Calculated properties

Cs2TiS3 [Cmcm, orthorhombic] / r2SCAN+rVV10 / theoretical band gap volume deformation potential 1.71 eV / band gap pressure coefficient -58.7 meV per GPa / theoretical hydrostatic deformation potential of the lowest direct gap (dE_g^dir/dlnV) 1.72 eV
HgCdS2 [P3m1, trigonal] / r2SCAN+rVV10 / theoretical band gap volume deformation potential -1.77 eV / band gap pressure coefficient 28.5 meV per GPa / theoretical hydrostatic deformation potential of the lowest direct gap (dE_g^dir/dlnV) -1.77 eV
europium(II) sulfate [Cmcm, orthorhombic] / r2SCAN+rVV10 / theoretical band gap volume deformation potential -1.00 eV / band gap pressure coefficient 16.1 meV per GPa / theoretical hydrostatic deformation potential of the lowest direct gap (dE_g^dir/dlnV) -1.00 eV / relative gain in the moments on expanding the lattice by 1% in volume 0.00 %
KNaAu2Se2 [P2_1/m, monoclinic] / r2SCAN+rVV10 / theoretical band gap volume deformation potential 0.04 eV / band gap pressure coefficient -2.3 meV per GPa / theoretical hydrostatic deformation potential of the lowest direct gap (dE_g^dir/dlnV) -0.16 eV
K2Ti6O12S [C2/m, monoclinic] / r2SCAN+rVV10 / theoretical band gap volume deformation potential 0.59 eV / band gap pressure coefficient -15.4 meV per GPa / theoretical hydrostatic deformation potential of the lowest direct gap (dE_g^dir/dlnV) 0.59 eV
ScPtP [F-43m, cubic] / r2SCAN+rVV10 / theoretical band gap volume deformation potential -7.69 eV / band gap pressure coefficient 53.8 meV per GPa / theoretical hydrostatic deformation potential of the lowest direct gap (dE_g^dir/dlnV) -7.69 eV
LiVF4 [I4_1md, tetragonal] / r2SCAN+rVV10 / theoretical band gap volume deformation potential 0.20 eV / band gap pressure coefficient -2.5 meV per GPa / theoretical hydrostatic deformation potential of the lowest direct gap (dE_g^dir/dlnV) -0.07 eV / relative gain in the moments on expanding the lattice by 1% in volume 0.03 %
cesium antimony chloride [R3m, rhombohedral] / r2SCAN+rVV10 / theoretical band gap volume deformation potential 2.37 eV / band gap pressure coefficient -141.5 meV per GPa / theoretical hydrostatic deformation potential of the lowest direct gap (dE_g^dir/dlnV) 1.38 eV
PbPtF6 [R-3m] / r²SCAN / theoretical band gap volume deformation potential 0.75 eV / band gap pressure coefficient -11.2 meV per GPa / theoretical hydrostatic deformation potential of the lowest direct gap (dE_g^dir/dlnV) -1.18 eV
MgZn3Se4 [P-43m, cubic] / r²SCAN / theoretical band gap volume deformation potential -4.18 eV / band gap pressure coefficient 68.9 meV per GPa / theoretical hydrostatic deformation potential of the lowest direct gap (dE_g^dir/dlnV) -4.18 eV
MgTa2S4 [Pnnm, orthorhombic] / r²SCAN / theoretical band gap volume deformation potential -1.14 eV / band gap pressure coefficient 11.7 meV per GPa / theoretical hydrostatic deformation potential of the lowest direct gap (dE_g^dir/dlnV) -1.18 eV
PdB2S4 [I4/m, tetragonal] / r2SCAN+rVV10 / theoretical band gap volume deformation potential 0.22 eV / band gap pressure coefficient -4.3 meV per GPa / theoretical hydrostatic deformation potential of the lowest direct gap (dE_g^dir/dlnV) -0.24 eV
K2C2 [Pnma] / r²SCAN / theoretical band gap volume deformation potential -0.75 eV / band gap pressure coefficient 38.3 meV per GPa / theoretical hydrostatic deformation potential of the lowest direct gap (dE_g^dir/dlnV) -0.76 eV
Cs3W5S10F3 [P-1, triclinic] / r2SCAN+rVV10 / theoretical band gap volume deformation potential 0.57 eV / band gap pressure coefficient -26.8 meV per GPa / theoretical hydrostatic deformation potential of the lowest direct gap (dE_g^dir/dlnV) 1.40 eV
lithium aluminum disulfide [I-42d, tetragonal] / r²SCAN / theoretical band gap volume deformation potential 2.22 eV / band gap pressure coefficient -45.1 meV per GPa / theoretical hydrostatic deformation potential of the lowest direct gap (dE_g^dir/dlnV) 2.22 eV
orthorhombic MgSiN2 [Pna21] / r²SCAN / theoretical band gap volume deformation potential -9.45 eV / band gap pressure coefficient 50.7 meV per GPa / theoretical hydrostatic deformation potential of the lowest direct gap (dE_g^dir/dlnV) -9.88 eV